BaV2O6 in C222
functional: DFT-r2SCAN
electronic permittivity: 3.60
lowest optical vibration at Γ: 4 cm⁻¹
highest vibration at Γ, with the longitudinal shift: 1031 cm⁻¹
mean frequency of the polar vibrations: 4 cm⁻¹